Cl₆Pb₂Sr (Pnnm) | DFT (r2SCAN) | ρ_calc 3.91 g/cm3 | energy above the lowest-energy combination of other phases 53 meV atom⁻¹ | energy of cohesion 3.52 eV atom⁻¹
baddeleyite (O₂Zr), copper in an interstitial position | DFT (r2SCAN) (remark: may include the filling of a band) | Cu binding energy (one added atom) -4.17 eV
B₃₆Sc₁₇Ti (101̄1) surface (R3̄m) | DFT (r2SCAN) | surface energy γ 2.92 J/m2
O₆Rb (C2/c) | hybrid DFT (HSE06) | calculated minimum direct band gap 0.49 eV
Mg2Ag5Zn5 (C2/m), (311) surface | r²SCAN+rVV10 | surface energy γ 1.10 J/m2
orthorhombic BiSbSe3 (Pnma), temperature: 300, carriers: electrons, doping: 19 | r²SCAN's bands with HSE06's correction to the gap (with spin-orbit coupling) | calculated Eg^SOC 1.00 eV
AgBHg₂S₄ (102) surface (I4̄) | r²SCAN+rVV10 | surface energy γ 0.37 J/m2
Hg₈Mg₈OS₃₁Zn₁₆ (100) surface (Cm) | DFT (r2SCAN) | surface energy γ 0.49 J/m2
Al4SiC4 (P63mc), interstitial Rh | the study of a defect (r²SCAN, against HSE06's band edges) | defect formation energy for a midgap Fermi level, minimized over the allowed atomic chemical potentials 5.45 eV | formation energy of the interstitial with the Fermi level at midgap, referenced to the pure element 3.51 eV
In₂PbS₄ (Pnma) | G₀W₀@r²SCAN (with r²SCAN's spin-orbit coupling added) | calculated spin-orbit-corrected G0W0 minimum direct gap 2.46 eV | calculated minimum direct gap minus fundamental gap from G0W0 with spin-orbit coupling 0.29 eV
MoN₂Y (C2/m) | DFT (r2SCAN) | compression modulus 240 GPa
N₂SrZn₂ (P3̄m1) | hybrid DFT (HSE06) | valence-band Nv*K* at the HSE06 level 2.3 | HSE06 hole effective mass along the lightest direction 0.62 m0 | mh* in the heaviest direction (HSE06) 1.33 m0 | smallest HSE06 direct gap between the top two valence bands near the band edge 0.00 eV | assured hole complexity factor calculated with the HSE06 hybrid functional 2.3 | assured DOS mass md* for holes from HSE06 1.30 m0
Ba₃Co₁₀O₁₇ (101̄4) surface (R3̄m) | DFT (r2SCAN) | surface energy γ 1.12 J/m2
CaPd3Sn2 (C2/m), (001) surface | DFT (r2SCAN) | surface energy γ 1.02 J/m2
alpha-LiNOSi (010) surface | DFT (r2SCAN) | E_vac − E_CBM (semilocal DFT) -0.32 eV | semilocal ionization energy 5.84 eV
eta-N₃Ta₂ | DFT (PBEsol) | mean atomic volume 9.8 Å3/atom
C₅HfTi₅ (C2/m) | DFT (r2SCAN) | ρ_calc 6.24 g/cm3 | energy above the lowest-energy combination of other phases 75 meV atom⁻¹ | energy of cohesion 7.09 eV atom⁻¹ | electronic density of states at the Fermi level N(EF) 0.34 per eV per atom
CMg₂ (Fm3̄m) | DD-RSH-CAM | calculated bandgap difference (lowest direct − fundamental, DD-RSH-CAM) 0.72 eV
AgCuHgSe₄Si (Pc), neutral selenium monovacancy | r²SCAN+rVV10 | vacancy-induced change in total magnetic moment 0.00 μ_B
F₆HfK₂ (Fm3̄m) | G₀W₀@r²SCAN, before the exciton | calculated fundamental gap from G0W0 without electron–hole interaction 11.71 eV
AsS₂ (P2₁), substitutional germanium impurity at the arsenic site | the study of a defect (r²SCAN+rVV10, against HSE06's band edges) | defect formation energy for a midgap Fermi level, minimized over the allowed atomic chemical potentials 0.89 eV
CuInMgTe₃ (Cm) | r²SCAN+rVV10 | formation energy of the most stable exchange antisite pair 0.11 eV
Bi₃LuO₆ (R3̄) | hybrid DFT (HSE06) | calculated electronic band gap 3.61 eV
Sn24O47 (Amm2), no spin | DFT (r2SCAN) | mean atomic volume 12.3 Å3/atom